First-principles data

Within PBEsol, a foreign Fe atom on the (111) crystal face of Pt (space group Fm-3m) (Fe adatom attached to the close-packed B-type step (triangular microfacet) of unreconstructed vicinal (332), terrace width 12.8 Å, one Fe per 8.3 Å of step) is found to have a vertical distance above the unrelaxed step edge of -0.27 Å, a lateral offset from the unrelaxed step edge toward the lower terrace of 2.12 Å and a closest Fe-Pt contact of 2.42 Å. Within PBEsol, atomic N_ads on the (111) face of Ir (space group Fm-3m) (non-reconstructed (332) vicinal, 12.5 Å terraces separated by close-packed type-B steps with triangular microfacets, N occupying fcc step sites 8.1 Å apart along the step, each binding 2 Ir on the step edge and 1 in the terrace) is found to have a vertical distance above the unrelaxed step edge of 1.18 Å, a lateral offset from the unrelaxed step edge toward the lower terrace of -0.72 Å and a closest N-Ir contact of 1.95 Å.